First-principles data

[BLYP] trigonal HfV3Al2C2 (P3m1), lattice fixed to that of HfV3In2C2: mean density of states in a window of roughly ±0.2 eV centred on E_F = 0.650 states/eV per atom
[HSE06] zinc-blende SrO (remark: doubtful: two programs disagree under PBEsol): calculated lowest direct bandgap = 4.751 eV [experiment: SrO (NaCl structure, Fm-3m): smallest direct gap = 5.79 eV (2 K, at X)]
[r2SCAN] Pb2AsP (Amm2): cell volume per atom = 26.5 A^3/atom
[optPBE-vdW] monoclinic Ag8SbP2 (C2/m): mean density of states in a window of roughly ±0.4 eV centred on E_F = 0.245 states/eV per atom
[r2SCAN+rVV10] NbS2 (R-3m), -3% uniaxial strain along [11-20], other dimensions held: mean density of states in a window of roughly ±0.2 eV centred on E_F = 0.551 states/eV per atom, average Fermi velocity = 4.734 10⁵ m/s, energy difference ΔE with respect to the unstrained lattice = 9.000 meV/atom, applied uniaxial stress (σ > 0 for tension) = -5.048 GPa
[vdW-DF-cx] rhombohedral CuInSn2O6 (R3), uniaxially strained by -1% along [11-20]: cell volume per atom = 12.6 A^3/atom
[MS0] rhombohedral In2Ga2Sb3As (R3m): mean density of states in a window of roughly ±0.2 eV centred on E_F = 0.058 states/eV per atom
[N12] monoclinic ReAu3Cu (C2/c), -3% biaxial strain in (100), no Poisson relaxation: mean density of states in a window of roughly ±0.2 eV centred on E_F = 0.968 states/eV per atom, largest single-site spin moment (m_max) = 0.000 μ_B
[r2SCAN+rVV10] orthorhombic TiNi3Au2 (Cmmm): mean density of states in a window of roughly ±0.2 eV centred on E_F = 0.517 states/eV per atom
[HSE06] Sn2InTe4 (P2/m): calculated bandgap = 0.00 eV
[HSE06+D3] cubic C4H12Br4FeP (F-43m): lattice parameter a = 11.14 Å, calculated density = 2.240 g/cc, mean nearest-neighbour distance = 1.407 Å
[HSE06] rhombohedral MnPtS2 (R-3m): calculated bandgap = 0.00 eV
[SevenNet-l3i5 (machine-learned potential)] NaScAg2Cl6 (R3): arithmetic mean of the Voigt and Reuss shear moduli = 6.32 GPa, aggregate Young's modulus Y (VRH) = 17.56 GPa, elastic tensor component C11 = 37.98 GPa, elastic tensor component C12 = 23.77 GPa, elastic tensor component C13 = 19.90 GPa, elastic tensor component C33 = 34.10 GPa
[mBJ] orthorhombic Pb4GaTaO8 (Cmmm), at 2 GPa: calculated lowest direct bandgap = 2.694 eV
[PBEsol] tetragonal Co4Ga3Ge (P4/mmm): E_form = -0.29 eV/atom
[r2SCAN] Sc4SiGe3 (Cm): calculated density = 4.701 g/cc, mean nearest-neighbour distance = 2.653 Å, lattice parameter a = 8.026 Å, b-axis length = 7.474 Å, cell length c = 5.402 Å, conventional unit-cell parameter β = 111.8 °
[PBEsol+DMFT] beta-MnO2 (P42/mnm), +1.5% biaxial strain in the (001) plane, other dimensions held: largest screened d-shell local moment in the paramagnetic phase = 2.912 μ_B, largest instantaneous d-shell magnetic moment = 3.116 μ_B
[PBEsol] HfSn2S6, 2D sheet, strained +2.4% along both in-plane axes: ionization potential (IP) = 6.73 eV
[PBEsol] tetragonal CoGa2S4 (I-4), 120° magnetic spiral: mean nearest-neighbour distance = 2.246 Å
[PBEsol] orthorhombic La2LuSn2 (Immm), lattice fixed to that of La2ScSn2: bulk modulus = 67 GPa
[PBEsol] Cu4Zn2SnGeSe8 (C2), at 1.5 GPa: calculated bandgap = 0.00 eV
[r2SCAN] triclinic Cu2In2Se2TeS (P1) (remark: doubtful: the gap is so narrow that the bands may be inverted): electron effective mass = 0.04 m_0
[PBEsol] trigonal In2AlN3 (P-3m1): cell volume per atom = 11.1 A^3/atom
[HSE06+D3] hexagonal BTe3O3F15 (P6_3/m): calculated lowest direct bandgap = 6.495 eV